First-principles data

- Ga<sub>2</sub>O<sub>3</sub> in the amorphous state, Ga atom (bonded to 4 O; 3.12 Å from the defect) at interstitial H (charge +1; as a hydroxyl; nearest metals Ga at 2.5 Å, Ga at 2.5 Å, Ga at 2.7 Å, Ga at 2.9 Å and Ga at 3.1 Å): DFT-r2SCAN (remark: such values missed their lab check; a learned potential made the glass) quadrupole coupling C_Q of ⁷¹Ga -16.3 MHz, field-gradient asymmetry η 0.56
- amorphous Ga-Zn oxide (Ga:Zn = 2:1), Ga atom (bonded to 5 O at 1.89 to 1.98 Å), defect-free, quenched sample 3: r²SCAN with semicore states (remark: such values missed their lab check; a learned potential made the glass; the sign means little, as η is near 1) quadrupole coupling C_Q of ⁷¹Ga 8.0 MHz